| formula | symmetry | case | functional | remark | result |
|---|---|---|---|---|---|
| Y6Zn3HgIn2 | I4mm | - | PBEsol | - | v_L (polycrystal) 4.074 km s⁻¹; polycrystalline transverse sound velocity 2.236 km s⁻¹; elastic-constant Debye temperature T_D 258.9 K |
| Al₄AsB₂N₄P | Cm | - | PBEsol | - | wavenumber of the lowest-lying optical phonon at the Brillouin zone centre (negative if imaginary) 147.8 1/cm |
| Cl₆KMgRh | P312 | - | BEEF-vdW | doubtful | m_h* (harmonic average over directions) 4.753 m₀ |
| CNNb₃Ta | Imm2 | - | PBEsol | - | ΔE_f -0.70 eV per atom |
| AlMg₂NbO₆ | R3 | - | PBEsol | without LO-TO splitting | highest optical phonon frequency at Γ 786 1/cm |
| AuBaBiSr | F4̄3m | - | PBEsol | - | elastic stiffness constant C44 14.71 GPa; ν (Hill average) 0.292; v_L (polycrystal) 2.769 km s⁻¹; polycrystalline transverse sound velocity 1.501 km s⁻¹; elastic-constant Debye temperature T_D 156.4 K |
| Lu₃N₄Nb | Cmmm | - | SevenNet-0 (machine-learned potential) | - | G_VRH 92.58 GPa; modulus of elasticity (Hill average) 239.6 GPa; ν (Hill average) 0.294; v_L (polycrystal) 5.341 km s⁻¹; polycrystalline transverse sound velocity 2.884 km s⁻¹; elastic-constant Debye temperature T_D 412.2 K |
| I₆MnNa₂Sn | R3 | - | LDA | - | electron effective mass m* 0.80 m₀ |
| CaYAgSe3 | Cmcm | - | PBEsol | - | ΔE_f -1.47 eV per atom |
| CoPTi₂ | Amm2 | - | vdW-DF-cx | - | cell volume per atom 13.5 Å³/atom |
| AgGaSrZn₂ | I4mm | - | r2SCAN | - | cell volume per atom 21.0 Å³/atom |
| NiRhZn₂ | P4/mmm | - | PET-OMat-S (machine-learned potential) | - | G_VRH 66.77 GPa; modulus of elasticity (Hill average) 175.8 GPa; elastic stiffness constant C11 267.6 GPa; elastic stiffness constant C12 69.13 GPa; elastic stiffness constant C13 140.0 GPa; elastic stiffness constant C33 199.9 GPa |
| Li2TeIBr5 | Cm | +2% uniaxial strain along [100], other dimensions held | ωB97X | - | calculated E_g^dir 6.732 eV |
| As₂BaO₁₁Ta₂ | R3̄m | (112̄0) biaxial strain, ε = -1.2% | evGW@r²SCAN | - | calculated E_g^dir 5.686 eV |
| MoCuAl | Imma | - | PBEsol | without LO-TO splitting | highest optical phonon frequency at Γ 547 1/cm |
| SnGe4C | I-4m2 | +1.5% biaxial strain in the (001) plane, other dimensions held | r2SCAN | - | energy difference ΔE with respect to the unstrained lattice 4.761 meV/atom; direction-averaged in-plane stress σ_ip (positive for tension) 2.535 GPa |
| SnGeBi2S5 | R3m | - | vdW-DF3-opt1 | - | ΔE_f -0.44 eV per atom |
| Zr2NbN3 | P-3m1 | - | PBEsol+DMFT | - | maximum long-time d-shell magnetic moment in the paramagnetic phase 0.083 μ_B; max. d-shell μ_inst 1.603 μ_B; quasiparticle mass enhancement 1.053 |
| Ti4CuC2Sb | P-6m2 | - | PET-OMat-S (machine-learned potential) | - | cell volume per atom 14.1 Å³/atom |
| D019 GeMn₃ | - | (0001) biaxial strain, ε = +1.6% | r2SCAN | - | wavenumber of the lowest-lying optical phonon at the Brillouin zone centre (negative if imaginary) 105.0 1/cm |
| Al₂PtV | P4/mmm | - | PBEsol | - | intrinsic resistivity at 300 K 16.0 micro-ohm cm |
| AsTeY₂ | R3̄m | - | r²SCAN-L | - | ΔE_f -1.66 eV per atom |
| Al₂Au₃ | I4/mmm | - | r2SCAN | - | c-axis resistivity–mean free path product 24.64 10⁻¹⁶ Ω m² |
| fergusonite LuNbO₄ | C2/c | (001) biaxial strain, ε = +1% | HSE06 | - | wavenumber of the lowest-lying optical phonon at the Brillouin zone centre (negative if imaginary) 107.5 1/cm |